Task: estimate the r2SCAN+D3(BJ) result for B6Sb5P (P31m) (remark: doubtful).
Answer: one-third of the trace of the high-frequency dielectric tensor 10.48 and zero-frequency electronic refractive index (directional average) 3.237

Task: estimate the DFT-LDA result for LuInC3N6 (R3).
Answer: one-third of the trace of the high-frequency dielectric tensor 4.116, zero-frequency electronic refractive index (directional average) 2.029 and linear birefringence (e-ray index minus o-ray index) 0.585

Q: What does r2SCAN meta-GGA give for CdIn2Se4 (I-42m) (remark: doubtful)?
A: The one-third of the trace of the high-frequency dielectric tensor is 6.647 and the zero-frequency electronic refractive index (directional average) is 2.578.

Task: estimate the r2SCAN meta-GGA result for In2S2Te (I41md).
Answer: one-third of the trace of the high-frequency dielectric tensor 5.305 and zero-frequency electronic refractive index (directional average) 2.303

Task: estimate the r2SCAN meta-GGA result for ordered BeSnP1.5As0.5 (C2) (+2.4% (001) biaxial strain) (remark: doubtful).
Answer: one-third of the trace of the high-frequency dielectric tensor 10.37 and zero-frequency electronic refractive index (directional average) 3.220

Q: What does r2SCAN+D3(BJ)-ATM give for BeHgS2 (Cm) (+1.5% (001) biaxial strain)?
A: The one-third of the trace of the high-frequency dielectric tensor is 6.676 and the zero-frequency electronic refractive index (directional average) is 2.584.

Q: What does r2SCAN+D4 give for CuBC4N4 (P-43m) (-2.4% (001) biaxial strain, out-of-plane dimension fixed)?
A: The one-third of the trace of the high-frequency dielectric tensor is 3.253, the zero-frequency electronic refractive index (directional average) is 1.804 and the linear birefringence (e-ray index minus o-ray index) is 0.018.

Q: What does PBEsol+D3(BJ) give for BeAu2Br4 (I-42m) (remark: doubtful)?
A: The one-third of the trace of the high-frequency dielectric tensor is 5.371 and the zero-frequency electronic refractive index (directional average) is 2.318.

Q: What does r2SCAN+D4 give for ordered CsLaZn0.5Cd0.5Se3 (Amm2)?
A: The one-third of the trace of the high-frequency dielectric tensor is 4.797 and the zero-frequency electronic refractive index (directional average) is 2.190.

Task: estimate the r2SCAN+D3(BJ)-ATM result for BaSr2Cd2O5 (C2/m).
Answer: one-third of the trace of the high-frequency dielectric tensor 4.343 and zero-frequency electronic refractive index (directional average) 2.084

Q: What does r2SCAN+D3(BJ) give for Li2BiSbTe4 (P2/m) (remark: doubtful)?
A: The one-third of the trace of the high-frequency dielectric tensor is 15.82 and the zero-frequency electronic refractive index (directional average) is 3.978.

Task: estimate the GGA-PBEsol result for ZnHfO3 (Pnma).
Answer: one-third of the trace of the high-frequency dielectric tensor 5.105 and zero-frequency electronic refractive index (directional average) 2.259